Calculated properties

With r2SCAN+U, we obtain for Cs4Mo2O7(O2) (P1) a theoretical bandgap of 2.32 eV.

Calculations on KB3O5 (P1) (NM calculation) with r2SCAN+rVV10 yield a theoretical bandgap of 6.08 eV.

With hybrid DFT (HSE06), we obtain for Rb2TlInCl6 (Fm-3m) a theoretical bandgap of 3.16 eV.

Calculations on CuSi2P3 (Cc) with hybrid DFT (HSE06) yield a theoretical bandgap of 0.98 eV.

Calculations on ReOs9 (R3m) with DFT (r2SCAN) yield a theoretical bandgap of 0.00 eV.

With PBE0, we obtain for KCO2F (Cm) a theoretical bandgap of 7.84 eV.

Calculations on Al2GeO5 (C2/c) with hybrid DFT (HSE06) yield a theoretical bandgap of 6.18 eV.

Calculations on AgLuTe2 (P3m1) with hybrid DFT (HSE06) yield a theoretical bandgap of 1.82 eV.

With DD-r2SCANH with spin-orbit coupling, we obtain for Li3AuS2 (Ibam) a theoretical bandgap of 3.25 eV.

Calculations on Ca2H(BH4)3 (C2) with hybrid DFT (HSE06) yield a theoretical bandgap of 5.32 eV.

Calculations on RbCrMo2O8 (P-3) with hybrid DFT (HSE06) yield a theoretical bandgap of 4.22 eV.

With r2SCAN+rVV10, we obtain for La2Th4Pb2C (I4/mmm) a theoretical bandgap of 0.00 eV.